DFT results

Q: What does GAM give for neutral O in an interstitial position in ScCuZrSe<sub>4</sub> [Imma, orthorhombic] (28-atom cell, from the pure elements) (remark: doubtful: it includes the strain energy of another functional's geometry)?
A: The formation enthalpy is -0.88 eV.

Q: What does r2SCAN meta-GGA give for neutral Cu on the Ga site in CuGaSi<sub>2</sub>O<sub>6</sub> [R3, rhombohedral] (40-atom cell, from the pure elements)?
A: The formation enthalpy is 1.54 eV.

Q: What does DFT (PBEsol) give for a neutral Ta vacancy (next to 1 Hf, 3 Ta and 12 V) in HfTa<sub>3</sub>V<sub>8</sub> [P3m1, trigonal] (36-atom cell, from the pure elements)?
A: The formation enthalpy is 5.71 eV.

Task: estimate the r2SCAN meta-GGA result for a neutral Al vacancy in Ag2AlTe3 [Cc] (36-atom cell, from the pure elements) (remark: doubtful: it includes the strain energy of another functional's geometry).
Answer: formation enthalpy 2.64 eV

Task: estimate the HSE06 hybrid DFT result for a neutral Sb-on-As antisite (next to 2 Al and 2 Ga) in Ga5AlAs2Sb4 [Cm] (36-atom cell, from the pure elements) (remark: doubtful: it includes the strain energy of another functional's geometry).
Answer: formation enthalpy 0.43 eV

Task: estimate the r²SCAN+D3(BJ)-ATM result for a neutral Cl vacancy (site 1 of 2) in K<sub>2</sub>TlSbCl<sub>6</sub> [R3, rhombohedral] (30-atom cell, from the pure elements).
Answer: formation enthalpy 2.90 eV

Q: What does DFT (PBEsol) give for a neutral Te vacancy (site 1 of 3) in MgCd3SeTe3 [Pmm2] (32-atom cell, from the pure elements)?
A: The formation enthalpy is 2.55 eV.

Task: estimate the DFT-LDA result for neutral Si on the Ge site (site 1 of 2) in ordered Ge<sub>0.125</sub>Si<sub>0.875</sub> [R3m, rhombohedral] (48-atom cell, Ge-rich) (remark: doubtful: it includes the strain energy of another functional's geometry).
Answer: formation enthalpy -0.03 eV

Q: What does r2SCAN meta-GGA give for a neutral Al vacancy (4-fold site) in LaAl<sub>4</sub> [I4/mmm, tetragonal] (25-atom cell, La-rich)?
A: The formation enthalpy is 0.14 eV.

Task: estimate the r²SCAN+D4+SOC result for a neutral Se vacancy (site 1 of 5) in Zn<sub>6</sub>Se<sub>5</sub>Te [Cm, monoclinic] (36-atom cell, from the pure elements) (remark: doubtful: it includes the strain energy of another functional's geometry).
Answer: formation enthalpy 3.92 eV

Task: estimate the HSE06 hybrid DFT result for a neutral Bi interstitial in NaLi2BiBr6 [R3] (40-atom cell, from the pure elements) (remark: doubtful: it includes the strain energy of another functional's geometry).
Answer: formation enthalpy 2.81 eV

Task: estimate the DFT-LDA result for neutral interstitial Sn in ZrSnS<sub>3</sub>Se [Pmn2<sub>1</sub>, orthorhombic] (24-atom cell, from the pure elements) (remark: doubtful: it includes the strain energy of another functional's geometry).
Answer: formation enthalpy -1.32 eV